{"formula": "AuCu2AsS4", "sg": "P-42m, tetragonal", "xc": "DFT (PBEsol)", "density of states within about 0.2 eV of the Fermi level [states/eV per atom]": 0.399}